Calculated properties

Compound  System  Theory  Remark  Result
clean (111) facet of Cu  (1-ethyl-1,4-cyclohexadiene)(ethylbenzene)ruthenium adsorbed on a full inhibitor layer of acetylacetone (enol) (bound by Hacac → C5H7O2* + ½ H2; 2.7 per nm²), less one molecule per cell,, 1.48 nm² cell, gas at 10 Pa  transition-state theory on rev-vdW-DF2//r2SCAN+rVV10  not checked against measurements; the inhibitors move aside, over an unknown barrier; with estimated vibrations  log10 of the equilibrium fractional coverage by the intact molecule, ignoring reactions (250 °C) -6.7
clean (0001) facet of Ru  HfCl4 adsorbed on a full inhibitor layer of imidazole (bound by imidazole → C3H3N2* + ½ H2; 4.4 per nm²), less one molecule per cell,, 1.57 nm² cell  r2SCAN+rVV10  not checked against measurements  molecular adsorption energy (negative if bound) -2.71 eV
(001)-oriented monoclinic HfO2 with an aminated surface of 3.8 NH2 bridges and 3.8 OH bridges per nm²  tetrakis(dimethylamido)hafnium adsorbed, 1.06 nm² cell, gas at 10 Pa  transition-state theory on HSE06-D3(BJ)//r2SCAN+rVV10  not checked against measurements; crowded by its periodic images; the slab has a lower form  log10 of the equilibrium fractional coverage by the intact molecule, ignoring reactions (250 °C) -5.1
pristine (100) surface of TiN  reaction [C6H6N]* + InMe3 → Me* + [C6H6N]InMe2* (InMe3 = trimethylindium) at a full inhibitor layer of aniline (bound by aniline → C6H6N* + ½ H2; 4.5 per nm²), less one molecule per cell,, 1.78 nm² cell, gas at 10 Pa  transition-state theory on r2SCAN+rVV10  not checked against measurements; with estimated vibrations  Arrhenius activation energy of the reaction from the adsorbed state (250 °C) 1.17 eV; log10 of the prefactor of the reaction from the adsorbed state in s⁻¹ (250 °C) 13.2; log10 of the rate constant of the reaction from the adsorbed state in s⁻¹ (250 °C) 1.8; log10 of the reverse rate constant in s⁻¹ (250 °C) 5.9; log10 of the forward rate per site in s⁻¹, ignoring the reverse reaction (250 °C) -2.7
clean (110) facet of W  WF6 adsorbed on a full inhibitor layer of acetic acid (bound by AcOH → C2H3O2* + ½ H2; 7.4 per nm²), 1.48 nm² cell  rev-vdW-DF2//r2SCAN+rVV10  not checked against measurements; the adsorbed precursor is ionized, so this holds only at about one per cell  molecular adsorption energy (negative if bound) -0.88 eV
amorphous SiO2 with 4.1 OH per nm²  reaction [C2H3O2]* + RuCpEt(CO)2 → [C2H3O2]Ru(C5H5)Et(CO)* + CO (RuCpEt(CO)2 = dicarbonyl(cyclopentadienyl)(ethyl)ruthenium) at a full inhibitor layer of acetic acid (bound by AcOH + OH* → C2H3O2* + H2O; 3.4 per nm²), less one molecule per cell,, 1.45 nm² cell, gas at 10 Pa  transition-state theory on r2SCAN+rVV10  not checked against measurements; an unconfirmed saddle; one patch of a glass that a learned potential made; the slab has a lower form; with estimated vibrations  log10 of the prefactor of the reaction from the adsorbed state in s⁻¹ (250 °C) 12.9; log10 of the rate constant of the reaction from the adsorbed state in s⁻¹ (250 °C) -11.0
wurtzite CoO(0001) with 5.7 bridging OH per nm² (a model of cobalt's native oxide)  reaction Ru(PhEt)(Et-chd) → Ru(PhEt)* + Et-chd (Ru(PhEt)(Et-chd) = (1-ethyl-1,4-cyclohexadiene)(ethylbenzene)ruthenium), 1.40 nm² cell  r2SCAN+rVV10  not checked against measurements  reaction energy (from the separated reactants to the adsorbed products) -0.49 eV; reaction energy (from the separated reactants to the separated products) 0.29 eV; reaction energy (from the separated reactants to the separated products, with the surface annealed) 0.10 eV; desorption energy of the gaseous product 0.78 eV
a-Si3N4 surface bearing 4.3 NH2 groups and 4.3 NH groups per nm²  reaction [C6H5O]* + Hf(NMe2)4 → NMe2* + [C6H5O]Hf(NMe2)3 (Hf(NMe2)4 = tetrakis(dimethylamido)hafnium) at a full inhibitor layer of phenol (bound by phenol → C6H5O* + H*; 1.7 per nm²), less one molecule per cell,, 1.16 nm² cell, gas at 10 Pa  transition-state theory on HSE06-D3(BJ)//r2SCAN+rVV10  not checked against measurements; from a constrained structure, not a true saddle; its edge-sharing tetrahedra may be unusually reactive; one patch of a glass that a learned potential made; the slab has a lower form; with estimated vibrations  log10 of the rate constant of the reaction from the adsorbed state in s⁻¹ (250 °C) -0.5